Compound & Space group & Theory & Net moment [μB/atom] \\
\hline
SnPd6SbTe & #107 & r2SCAN & 0.00 \\